Formula & Space group & Functional & Remark & Energy of mixing from Ni4GeSi3 and Co4GeSi3 in the Pm structure [meV/atom] \\
\hline
monoclinic Co2Ni2GeSi3 & Pm, #6 & PET-OMat-S (machine-learned potential) & doubtful: the cell and its end members may not have kept one structure & -12.47 \\